DFT results

Ru(0001) (clean surface), dicarbonyl(cyclopentadienyl)cobalt adsorbed on a full inhibitor layer of bis(dimethylamino)dimethylsilane (bound by SiMe2(NMe2)2 → SiC6H17N2* + ½ H2; 1.9 per nm²), 1.57 nm² cell | rev-vdW-DF2//r2SCAN+rVV10 (remark: not checked against measurements; it binds more strongly between the inhibitors) | molecular ΔE_ads (negative for binding) -0.45 eV
SiOCH, modeled as methylated amorphous SiO2 with 2.8 Si-CH3 and 1.4 OH per nm², HfCl4 adsorbed, 1.45 nm² cell | rev-vdW-DF2//r2SCAN+rVV10 (remark: not checked against measurements; one patch of a glass that a learned potential made; the slab may have a lower form) | molecular ΔE_ads (negative for binding) -0.80 eV
bare W(110), tetrakis(dimethylamido)zirconium adsorbed on a full inhibitor layer of acetic acid (bound by AcOH → C2H3O2* + ½ H2; 7.4 per nm²), less one molecule per cell,, 1.48 nm² cell | r2SCAN+rVV10 (remark: not checked against measurements) | molecular ΔE_ads (negative for binding) -0.56 eV
amorphous Si3N4 with 4.3 NH2 and 4.3 NH per nm², HfCl4 adsorbed on a full inhibitor layer of 2,2,6,6-tetramethyl-3,5-heptanedione (enol) (bound by Hthd + NH2* → C11H19O2* + NH3; 1.7 per nm²), less one molecule per cell,, 1.16 nm² cell | HSE06-D3(BJ)//r2SCAN+rVV10 (remark: not checked against measurements; one patch of a glass that a learned potential made; the reference layer relaxed to a lower form; the slab has a lower form) | molecular ΔE_ads (negative for binding) -2.22 eV
Mo(110) (clean surface), MoO2Cl2 adsorbed on a full inhibitor layer of (diethylamino)trimethylsilane (bound by SiMe3(NEt2) → C4H10N* + SiC3H9*; 1.3 per nm²), 1.54 nm² cell | optB88-vdW//r2SCAN+rVV10 (remark: not checked against measurements) | molecular ΔE_ads (negative for binding) -1.22 eV
a-Al2O3 with an OH site density of 7.2 sites/nm², MoO2Cl2 adsorbed on a full inhibitor layer of isopropanol (bound by iPrOH + OH* → C3H7O* + H2O; 3.6 per nm²), 1.11 nm² cell | HSE06-D3(BJ)//r2SCAN+rVV10 (remark: not checked against measurements; one patch of a glass that a learned potential made; the slab has a lower form) | molecular ΔE_ads (negative for binding) -0.57 eV
a-HfO2 with an OH site density of 6.7 sites/nm², HfI4 adsorbed on a full inhibitor layer of butylphosphonic acid (bound by BuPO3H2 + OH* → PC4H10O3* + H2O; 3.3 per nm²), less one molecule per cell,, 1.19 nm² cell | rev-vdW-DF2//r2SCAN+rVV10 (remark: not checked against measurements; one patch of a glass that a learned potential made) | molecular ΔE_ads (negative for binding) -1.28 eV
bare TiN(100), bis(ethylcyclopentadienyl)ruthenium adsorbed on a full inhibitor layer of hexanethiol (bound by HexSH → C6H13S* + ½ H2; 5.6 per nm²), 1.78 nm² cell | optB88-vdW//r2SCAN+rVV10 (remark: not checked against measurements; its electronic state is in doubt) | molecular ΔE_ads (negative for binding) -0.66 eV